According to PBE0-D3(BJ)//ωB97X-D3(BJ), the gas-phase ion-pair formation e⁻ + MoO(NMe2)2 → MoO(NMe2)⁻ + NMe2⁺ (rearranged) + e⁻ (remark: not checked against measurements) has a thermodynamic threshold (T = 0 K) of 8.33 eV.
According to CCSD(T)//ωB97X-D3(BJ), the gas-phase reaction e + (SiCl<sub>3</sub>)<sub>2</sub>O → SiCl<sub>3</sub>OSiCl<sub>2</sub>⁺ + Cl + 2e with rearrangement of the fragment ion (parent molecule: hexachlorodisiloxane) (remark: not checked against measurements) has a thermodynamic threshold (T = 0 K) of 11.97 eV.
At the ωB97M-V//ωB97X-D3(BJ) level, the gas-phase ion-pair formation e⁻ + MoCl5(NiPr2) → MoCl5⁻ + NiPr2⁺ (rearranged) + e⁻ (remark: not checked against measurements; far from the other functionals; spin-contaminated) shows a thermodynamic threshold (T = 0 K) of 1.28 eV.
At the r2SCAN-D4//ωB97X-D3(BJ) level, the gas-phase ion-pair formation e⁻ + PdF(hfac) → Pd(hfac)⁺ + F⁻ + e⁻ (hfac: hexafluoroacetylacetonato) (remark: not checked against measurements) shows a thermodynamic threshold (T = 0 K) of 8.65 eV.
According to ωB97M-V//ωB97X-D3(BJ), the gas-phase dissociative electron attachment e⁻ + La(NHMe)3 → La(NHMe)2⁻ + NHMe (remark: not checked against measurements) has a thermodynamic threshold (T = 0 K) of 3.11 eV.
At the CCSD(T)//ωB97X-D3(BJ) level, the gas-phase dissociative ionization e⁻ + As(OEt)3 → As(OEt)2⁺ + OEt + 2 e⁻ (remark: not checked against measurements; a structure keeps a stray imaginary mode) shows a thermodynamic threshold (T = 0 K) of 10.16 eV.
According to ωB97M-V//ωB97X-D3(BJ), the gas-phase ion-pair formation e⁻ + Co(vtms)(CO)(NO) → Co(CO)(NO)⁻ + SiMe3(vinyl)⁺ + e⁻ (vtms: vinyltrimethylsilane) (remark: not checked against measurements; spin-contaminated) has a thermodynamic threshold (T = 0 K) of 9.03 eV.
At the B2GP-PLYP-D3(BJ)//ωB97X-D3(BJ) level, the gas-phase ion-pair formation e⁻ + AsCl2(hmds) → AsCl(hmds)⁺ + Cl⁻ + e⁻ (hmds: bis(trimethylsilyl)amido) (remark: not checked against measurements) shows a thermodynamic threshold (T = 0 K) of 6.33 eV.
At the PBE0-D3(BJ)//ωB97X-D3(BJ) level, the gas-phase dissociative ionization e⁻ + P(NEt2)2(OH) → P(NEt2)2⁺ + OH + 2 e⁻ (remark: not checked against measurements) shows a thermodynamic threshold (T = 0 K) of 9.28 eV.
According to r2SCAN-D4//ωB97X-D3(BJ), the gas-phase dissociative ionization e⁻ + VPhCl3 → VPhCl2⁺ (rearranged) + Cl + 2 e⁻ (remark: not checked against measurements) has a thermodynamic threshold (T = 0 K) of 11.29 eV.
At the r2SCAN-D4//ωB97X-D3(BJ) level, the gas-phase dissociative ionization e⁻ + PtMe3(NH2) → PtMe3 + NH2⁺ + 2 e⁻ (remark: not checked against measurements) shows a thermodynamic threshold (T = 0 K) of 13.54 eV.
At the PBE0-D3(BJ)//ωB97X-D3(BJ) level, the gas-phase dissociative electron attachment e⁻ + Ru(CO)(tBu-dad) → Ru(tBu-dad)⁻ + CO (tBu-dad: 1,4-di-tert-butyl-1,4-diazabutadiene) (remark: not checked against measurements; a ground state's spin is unsure) shows a thermodynamic threshold (T = 0 K) of 2.02 eV.
At the CCSD(T)//ωB97X-D3(BJ) level, the gas-phase ion-pair formation e⁻ + SiMe3(CF3) → SiMe3⁺ + CF3⁻ + e⁻ (remark: not checked against measurements) shows a thermodynamic threshold (T = 0 K) of 8.54 eV.
According to B2GP-PLYP-D3(BJ)//ωB97X-D3(BJ), the gas-phase dissociative ionization e⁻ + Zr(OMe)4(SMe2) → Zr(OMe)3(SMe2)⁺ + OCH3 + 2 e⁻ (remark: not checked against measurements) has a thermodynamic threshold (T = 0 K) of 9.12 eV.
According to CCSD(T)//ωB97X-D3(BJ), the gas-phase dissociative electron attachment e⁻ + AlCl(NMe2)2 → AlCl(NMe2) + NMe2⁻ (remark: not checked against measurements) has a thermodynamic threshold (T = 0 K) of 3.45 eV.
According to r2SCAN-D4//ωB97X-D3(BJ), the gas-phase dissociative ionization e⁻ + Cr(C2H4)(CO)5 → Cr(CO)5 + C2H4⁺ + 2 e⁻ (remark: not checked against measurements) has a thermodynamic threshold (T = 0 K) of 11.40 eV.
According to PBE0-D3(BJ)//ωB97X-D3(BJ), the gas-phase dissociative ionization e⁻ + As(NEt2)2(OH) → As(NEt2)2⁺ + OH + 2 e⁻ (remark: not checked against measurements) has a thermodynamic threshold (T = 0 K) of 9.12 eV.
According to B2GP-PLYP-D3(BJ)//ωB97X-D3(BJ), the gas-phase dissociative ionization e⁻ + NbF5(OMe2) → NbF5 + Me2O⁺ + 2 e⁻ (remark: not checked against measurements) has a thermodynamic threshold (T = 0 K) of 10.88 eV.
According to CCSD(T)//ωB97X-D3(BJ), the reaction W(CO)<sub>4</sub>(g) + e⁻ → W(CO)<sub>3</sub>⁻(g) + CO⁺(g) + e⁻ (remark: not checked against measurements) has a thermodynamic threshold (T = 0 K) of 13.89 eV.
At the r2SCAN-D4//ωB97X-D3(BJ) level, the gas-phase dissociative ionization e⁻ + TeMe(NiPr2) → TeMe⁺ + NiPr2 + 2 e⁻ (remark: not checked against measurements) shows a thermodynamic threshold (T = 0 K) of 9.75 eV.
At the r2SCAN-D4//ωB97X-D3(BJ) level, the gas-phase dissociative ionization e⁻ + YH(NMe2)2 → Y(NMe2)2⁺ + H + 2 e⁻ (remark: not checked against measurements) shows a thermodynamic threshold (T = 0 K) of 8.08 eV.
At the ωB97M-V//ωB97X-D3(BJ) level, the gas-phase dissociative ionization e⁻ + BMe2(NMe2) → BMe2 + NMe2⁺ (rearranged) + 2 e⁻ (remark: not checked against measurements) shows a thermodynamic threshold (T = 0 K) of 11.07 eV.
At the CCSD(T)//ωB97X-D3(BJ) level, the gas-phase dissociative electron attachment e⁻ + AuMe(PF3) → AuMe⁻ + PF3 (remark: not checked against measurements) shows a thermodynamic threshold (T = 0 K) of 0.82 eV.
According to CCSD(T)//ωB97X-D3(BJ), the gas-phase dissociative ionization e⁻ + HNsBu2 → CH3CHNHCH(CH3)CH2CH3⁺ + C2H5 + 2 e⁻ (parent molecule: di-sec-butylamine) has a thermodynamic threshold (T = 0 K) of 8.46 eV.